Computed values

monoclinic YB12H12 (C2/c) / r²SCAN / theoretical band gap volume deformation potential: 1.75 eV / theoretical dE_g^dir/d ln V: 1.75 eV
PrH2Br (R-3m) / HSE (remark: 4f levels left out) / theoretical electronic band gap: 2.54 eV
Zr3RuN (Cmcm) / r²SCAN / plasma frequency ω_p: 2.63 eV / root-mean-square Fermi velocity: 2.26 ×10⁵ m/s / ρ·λ: 18.1 ×10⁻¹⁶ Ω m² / minimum plasma energy ħω_p: 1.73 eV / largest principal value of ω_p: 3.44 eV / resistivity scaling figure of merit ρλ for the best axis: 11.5 ×10⁻¹⁶ Ω m²
monoclinic C12H12N6O8 (P2_1/c) / r2SCAN+rVV10 / average net Bader charge per C atom: 1.00 e / average net Bader charge per H atom: 0.28 e / average net Bader charge per O atom: -1.08 e / average net Bader charge per N atom: -1.13 e
cubic Ba2CaIrO6 (barium calcium iridium oxide) (Fm-3m) / r²SCAN / Ir–O nearest-neighbor distance: 1.93 Å / Ca–O nearest-neighbor distance: 2.26 Å / Ba–O nearest-neighbor distance: 2.96 Å
La3Fe2Ga9 (Immm) / r²SCAN / second-order elastic constant C11: 158 GPa / second-order elastic constant C12: 51.3 GPa / second-order elastic constant C13: 48.1 GPa / second-order elastic constant C22: 98.1 GPa / second-order elastic constant C23: 52.0 GPa / second-order elastic constant C33: 131 GPa
rhombohedral K2PbMnBr6 (potassium lead manganese bromide) (R-3) / r2SCAN+U+rVV10 / ΔH_f: -1.46 eV/atom
C14H10O8 (C2/c) / r2SCAN+rVV10 / average electron effective mass: 5.90 m₀
tetragonal ordered Pt3Ga0.5Al0.5 (P4/mmm) / r²SCAN / CIE L*: 83 / redness (a*): 0.00 / CIELAB yellow-blue coordinate b*: -4 / C*: 4
monoclinic YBiFe6(BO3)8 (P2) / r2SCAN+U / B–O nearest-neighbor distance: 1.37 Å / Fe–O nearest-neighbor distance: 1.97 Å / Y–O nearest-neighbor distance: 2.33 Å / Bi–O nearest-neighbor distance: 2.40 Å
cubic Cs2CaPuO6 (cesium calcium plutonium oxide) (Fm-3m) / r²SCAN / average net Bader charge per Cs atom: 0.85 e / average net Bader charge per Ca atom: 1.65 e / average net Bader charge per Pu atom: 2.80 e / average net Bader charge per O atom: -1.03 e
monoclinic C9H13Cl2NO2 (P2_1) / r2SCAN+rVV10 / zz component of the N electric-field-gradient tensor in its principal axis system: -7.87 ×10²¹ V/m² / asymmetry parameter η of the N EFG tensor: 0.12 / unsigned quadrupole coupling constant (QCC) of N: 3.89 MHz / highest N NQR frequency: 3.04 MHz
hexagonal intermetallic Co3Pd (P-6m2) / r²SCAN / average volume per atom: 12.0 A^3/atom
LaRh3Sb (Cmcm) / r²SCAN / ε_2 at 0.5 eV excluding the intraband (Drude) term: 50 / ε_2 at 0.75 eV excluding the intraband (Drude) term: 52 / ε_2 at 1 eV excluding the intraband (Drude) term: 41 / ε_2 at 1.25 eV excluding the intraband (Drude) term: 34 / ε_2 at 1.5 eV excluding the intraband (Drude) term: 26 / ε_2 at 2 eV excluding the intraband (Drude) term: 20
tetragonal CaY3S4 (calcium yttrium sulfide) (I4/mmm) / r²SCAN / luminous transmittance of a 10 nm thick film: 86 % / spectral width of the hyperbolic regime: 0.02 eV / average interband ε₂ between 800 and 2500 nm: 17
monoclinic CrTiF5 (chromium titanium fluoride) (C2/m) / r2SCAN+U / density: 3.20 g/cm3